DFT results

When C6H2Br2N2O [No. 19] is calculated with BLYP+D3(BJ), the mean electron mass is 4.55 m_e.